Calculated properties

formula; space group; method; result
CsKS; R-3m; RS-DDH; theoretical bandgap energy 3.98 eV
W₂O₂ClF₅; C2/m; HSE06; average DOS within approximately ±0.4 eV of the Fermi level 0.373 states/eV per atom